Simulation summary

rhombohedral NaTlB2Cl8 (space group R-3, No. 148) / r2SCAN+rVV10 / E_f: -1.36 eV atom⁻¹
rhombohedral La3Ir7Pd2 (space group R-3m, No. 166) / r2SCAN meta-GGA / E_f: -0.63 eV atom⁻¹